Calculated properties

Within r2SCAN+rVV10, a free-standing (-111) film of 5 cation layers cut from monoclinic (P21/c) ZrO2 (with 4 × (O replaced by NH) on each face per 44 Å² cell) (remark: not checked against measurements; sensitive to the arrangement of H) is found to have a change in ionisation energy from the bare film (from the bulk band edge, mean of both faces) of -2.12 eV.
gaseous SiF2(SH) (name: difluoro(sulfanyl)silicon) was studied in binary-encounter-Bethe (BEB) theory on G0W0 levels//ωB97X-D3(BJ) (remark: not checked against measurements), where its electron-impact ionization rate coefficient (Maxwellian electrons, kT = 2 eV) equals 1.9e-16 m³/s, its electron-impact ionization rate coefficient (Maxwellian electrons, kT = 3 eV) equals 1.5e-15 m³/s, its electron-impact ionization rate coefficient (Maxwellian electrons, kT = 5 eV) equals 1e-14 m³/s and its electron-impact ionization rate coefficient (Maxwellian electrons, kT = 10 eV) equals 5.5e-14 m³/s.
Within r2SCAN+rVV10, one F atom on a free-standing trigonal prismatic (1H) WS2 monolayer with one top-plane S atom removed (where it ends up when dropped from above) is found to have a height above the sheet's mid-plane of 1.34 Å, a Bader charge of F of -0.72 e, a magnetic moment in the PAW sphere of F of 0.05 μB, a shortest distance from the guest F to the sheet's W of 2.15 Å, a largest displacement of an atom of the sheet of 0.19 Å and a net spin moment of 1 μB.
Within r2SCAN, a Zn atom (bonded to 4 O; 3.59 Å from the defect) at an O vacancy holding one H (charge -1; as H on metal; the missing O was bonded to 2 Ga and 2 Zn; nearest metals Zn at 1.8 Å, Zn at 2.2 Å, Ga at 2.7 Å, Ga at 3.1 Å and Ga at 3.4 Å) in amorphous In-Ga-Zn-O (In:Ga:Zn = 1:3:6) (remark: not checked against measurements; a learned potential made the glass; it may ionize in a larger cell; metals trap two of the electrons, and in HSE06 such forms are almost never as stable as charge +1; without the cell's charged background, about 0.2 eV higher per unit of positive charge; with the core hole its sign may differ) is found to have an initial-state Zn 1s binding-energy shift (relative to its element's mean in the defect-free film) of -0.20 eV and an initial-state Zn 1s binding-energy shift (relative to the same atom without the defect) of -0.16 eV.